DFT results

Calculations on K2CaCl4 [I4/mmm, #139] with GGA-PBEsol yield a formation energy of -2.18 eV/atom.